First-principles data

| crystal | symmetry | theory | remark | E_f [eV atom⁻¹] |
|---|---|---|---|---|
| Ge3C | P-4m2 | DFT (PBEsol) | doubtful: it includes the strain energy of another functional's geometry | 0.54 |